Ru(0001) (clean surface), reaction C2H5O* → C2H4O + H* at a full inhibitor layer of ethanol (bound by EtOH → C2H5O* + ½ H2; 5.7 per nm²), 1.57 nm² periodic slab model | r²SCAN+rVV10 | C-H distance at the transition state (a bond that the reaction breaks) 1.56 Å | O-Ru distance at the transition state (a bond that the reaction breaks, shortest of 3) 2.11 Å | O-Ru distance at the transition state (a bond that the reaction breaks, longest of 3) 2.78 Å | lower bound on the transition state's imaginary frequency 805 cm-1 | zero-point correction to the activation barrier -0.18 eV
Mo(110) (clean surface), reaction IMe → C5H7N2* + H* (by C-H scission; IMe = 1,3-dimethylimidazol-2-ylidene), 1.12 nm² periodic slab model | r²SCAN+rVV10 | C-H distance at the transition state (a bond that the reaction breaks) 1.51 Å | lower bound on the transition state's imaginary frequency 1052 cm-1 | zero-point correction to the transition-state energy (relative to the separated reactants) -0.22 eV
H-covered GaP(001), 2×2 reconstructed, reaction Al(CH3)3(g) + H* → Al(CH3)2* + CH4(g) (exchange with a surface group; the molecule's C atom bonds to the surface group's H atom, and the rest of the molecule stays on the surface) at a surface P atom, 1 H/dimer, cell area 1.18 nm² | r²SCAN+rVV10 | C-H distance at the transition state (a bond that the reaction forms) 1.50 Å | Al-C distance at the transition state (a bond that the reaction breaks) 2.11 Å | P-H distance at the transition state (a bond that the reaction breaks) 1.67 Å | lower bound on the transition state's imaginary frequency 980 cm-1
Cu(111) (clean surface), reaction SiMe3(NMe2) → C5H14NSi* + H* (by C-H scission; SiMe3(NMe2) = (dimethylamino)trimethylsilane), 0.88 nm² periodic slab model | r²SCAN+rVV10 | C-H distance at the transition state (a bond that the reaction breaks) 2.10 Å | lower bound on the transition state's imaginary frequency 46 cm-1 | zero-point correction to the transition-state energy (relative to the separated reactants) -0.15 eV
TiN (100), bare, reaction Ru(EtCp)(dmpd) → C14H19Ru* + H* (by C-H scission, on the surface's metal atoms; Ru(EtCp)(dmpd) = (2,4-dimethylpentadienyl)(ethylcyclopentadienyl)ruthenium), 1.16 nm² periodic slab model | r²SCAN+rVV10 (remark: its electronic state is in doubt) | C-H distance at the transition state (a bond that the reaction breaks) 1.61 Å | lower bound on the transition state's imaginary frequency 931 cm-1
otherwise bare GaN(10-10) with its in-plane lattice constants changed by +3.0%, reaction CH3* + H* → CH4(g) (recombinative desorption) at two bonded surface atoms (Ga-CH3 and N-H), 1.40 nm² simulation cell | r²SCAN+rVV10 | C-H distance at the transition state (a bond that the reaction forms) 1.37 Å | Ga-C distance at the transition state (a bond that the reaction breaks) 2.21 Å | N-H distance at the transition state (a bond that the reaction breaks) 1.46 Å | lower bound on the transition state's imaginary frequency 1483 cm-1
H-passivated GaN(0001), except at the reaction site, reaction CH3* + H* → CH4(g) (recombinative desorption) at two neighbouring top atoms (Al-CH3 and Ga-H), fractional H surface coverage 0.75, slab supercell with 1.05 nm² surface area per side | r²SCAN+rVV10 | C-H distance at the transition state (a bond that the reaction forms) 1.38 Å | Al-C distance at the transition state (a bond that the reaction breaks) 2.13 Å | Ga-H distance at the transition state (a bond that the reaction breaks) 1.93 Å | lower bound on the transition state's imaginary frequency 1091 cm-1